{"compound": "AlIn2BAs4", "space_group": "Amm2, no. 38", "system": "(001) plane strained biaxially by +2.25%, remaining dimensions unchanged", "method": "MACE-MPA-0+D3(BJ) (machine-learned potential)", "E(ε) − E(0) [meV per atom]": 10.69, "average in-plane normal stress (+ tensile, − compressive) [GPa]": 3.146}
{"compound": "Ag2Sc3", "space_group": "P-3m1, no. 164", "method": "DFT (PBEsol)", "lowest zone-centre optic mode frequency (negative when imaginary) [cm^-1]": 92.54}
{"compound": "Bi2Ba2O2S3", "space_group": "C2/m, no. 12", "method": "optB88-vdW", "remark": "doubtful", "orientationally averaged effective hole mass (harmonic average) [m_e]": 0.799}
{"compound": "GaAl4N2P3", "space_group": "I-4m2", "method": "DFT (r2SCAN)", "computed bandgap energy [eV]": 0.23}
{"compound": "Au3PdScHf", "space_group": "Imm2, no. 44", "method": "PET-OMat-S (machine-learned potential)", "polycrystalline transverse sound velocity [km/s]": 1.963, "Debye temperature ΘD from the average sound velocity [K]": 248.9}
{"compound": "SrGeP2", "space_group": "I-42d, no. 122", "method": "optB88-vdW", "computed minimum direct band gap [eV]": 1.393}
{"compound": "InSc2YN4", "space_group": "P4/mmm, no. 123", "system": "(001) plane strained biaxially by +2%, remaining dimensions unchanged", "method": "DFT (r2SCAN)", "remark": "without LO-TO splitting", "highest Γ-point phonon frequency [cm^-1]": 527}
{"compound": "AgYSSe", "space_group": "Cmm2, no. 35", "system": "uniaxial strain ∥ [010]: +2.25%", "method": "hybrid DFT (HSE06)", "computed minimum direct band gap [eV]": 1.825}
{"compound": "LiNiBa2", "space_group": "R3m, no. 160", "method": "PET-OMat-S (machine-learned potential)", "remark": "without LO-TO splitting", "highest Γ-point phonon frequency [cm^-1]": 316}
{"compound": "NiAs-type BiRh", "method": "MACE-MPA-0 (machine-learned potential)", "lowest zone-centre optic mode frequency (negative when imaginary) [cm^-1]": 87.28}
{"compound": "Sn2AuSrSi", "space_group": "I4mm, no. 107", "method": "PET-OMat-S (machine-learned potential)", "remark": "without LO-TO splitting", "highest Γ-point phonon frequency [cm^-1]": 326}
{"compound": "PdCs2Cl4", "space_group": "P4/mmm, no. 123", "method": "PET-MAD-S 1.6+D3(BJ) (machine-learned potential)", "Tr(κL)/3 at 300 K [W/(m K)]": 0.783, "lattice thermal conductivity perpendicular to the c axis at 300 K [W/(m K)]": 0.703, "c-axis κ_lat at 300 K [W/(m K)]": 0.941, "Tr(κL)/3 at 300 K with zero isotopic mass variance [W/(m K)]": 0.784}